Compound; Space group; Case; Theory; Remark; Result
substitutional N at the O site in a-InGaZnO with In:Ga:Zn = 2:1:3; -; O position, pre-defect bond distances (Å): 1.86 (Ga), 1.99 (Zn), 2.07 (Zn), 2.24 (In), E_C − E_F = 0, ref. ½N₂ and ½O₂; HSE06; "a learned potential made the glass; not checked against measurements, and a related check on crystals missed; a single hole may be bound too weakly; one site in one model"; energy of formation for charge state 0 4.87 eV
the second transition state in the aqueous cleavage of the Si-N bond of Si(NH2)2F-NH2 (a cluster model of silicon nitride) by water (helped by H3PO4); -; "3 further explicit waters, etchant at 1 mol/L, associative path; at this point: 2 H transfers"; ωB97M-V/SMD//B3LYP-D4; -; "Wiberg bond index of the Si–N bond to the leaving group 0.65; net atomic charge of the silicon centre from intrinsic atomic orbitals 1.85 e; IAO partial charge of the leaving nitrogen atom -0.91 e"
wurtzite CoO(0001) with 5.7 bridging OH per nm² (a model of cobalt's native oxide) versus amorphous SiO2 with 4.1 OH per nm²; -; initial uptake of tricarbonyl(trimethylenemethane)ruthenium with no inhibitor, precursor gas at 10 Pa; transition-state theory on rev-vdW-DF2//r²SCAN+rVV10 (no better than guessing on published processes); "this method missed its lab check on sticking probabilities; first steps on ideal surfaces, not a film's selectivity; one patch of a glass that a learned potential made; the limits are for a further step that takes 1 s or no time; the reference surface relaxed to a lower form; the slab has a lower form; this approach missed its lab check on selectivity; this method nearly closes the oxide's gap; uptake on oxidised Co is rough"; "lower bound of log10 of the oxidized-Co-to-SiO₂ uptake-rate ratio at 150 °C -3.3; lower bound of log10 of the oxidized-Co-to-SiO₂ uptake-rate ratio at 250 °C -2.0; lower bound of log10 of the oxidized-Co-to-SiO₂ uptake-rate ratio at 350 °C -1.0; upper limit of log10 of the uptake rate on oxidised Co over that on SiO₂ at 150 °C -2.1; upper limit of log10 of the uptake rate on oxidised Co over that on SiO₂ at 250 °C 0.4; upper limit of log10 of the uptake rate on oxidised Co over that on SiO₂ at 350 °C 3.0"
amorphous In-Ga-Zn oxide (In:Ga:Zn = 5:1:6); -; "In atom (bonded to 6 O; to 5 O without the defect; 2.23 Å from the defect) at an O vacancy (charge +2; the missing O was bonded to 2 In and 2 Zn; nearest metals Zn at 1.9 Å, In at 2.2 Å, In at 2.3 Å, Zn at 2.6 Å and Ga at 3.2 Å)"; r2SCAN; "not checked against measurements; a learned potential made the glass; without the cell's charged background, about 0.2 eV higher per unit of positive charge; with the core hole its sign may differ"; "initial-state In 1s core-level shift (CLS) from the mean In binding energy in the defect-free film 0.14 eV; ΔE_B(In 1s, initial state) with respect to the same site in the defect-free cell 0.30 eV"
amorphous Si3N4 with 4.3 NH2 and 4.3 NH per nm²; -; "reaction Ru(tmm)(CO)3 → Ru(tmm)(CO)2* + CO (Ru(tmm)(CO)3 = tricarbonyl(trimethylenemethane)ruthenium) at a full inhibitor layer of benzoic acid (bound by PhCOOH + NH2* → C7H5O2* + NH3; 4.3 per nm²), less one molecule per cell,, 1.16 nm² cell, gas at 10 Pa"; transition-state theory on optB88-vdW//r²SCAN+rVV10; "not checked against measurements; a higher saddle may lie on the way; from a constrained structure, not a true saddle; its edge-sharing tetrahedra may be unusually reactive; one patch of a glass that a learned potential made; the slab has a lower form; with estimated vibrations"; common logarithm of the forward reaction rate coefficient (per second, from the adsorbed state) at 250 °C -15.9
dissociation of adsorbed CNH into CN* and H* on Si-terminated t-WSi₂(112) (tetragonal); -; -; optB88-vdW//rev-vdW-DF2; "not checked against measurements; the surface itself rearranges"; energy change of the surface reaction, each species adsorbed on its own -0.35 eV
gas-phase dissociative ionization e⁻ + Mg(NH2)(NEt2) → Mg(NEt2)⁺ (rearranged) + NH2 + 2 e⁻; -; -; PBE0-D3(BJ)//ωB97X-D3(BJ); not checked against measurements; thermochemical threshold E_th(0 K) 10.06 eV
Cu₇Cd₄As; Pnnm; relaxed using the r2SCAN functional, c the shortest axis and b the longest; r²SCAN with spin–orbit coupling; -; average carrier speed at the Fermi level 6.32 ×10⁵ m/s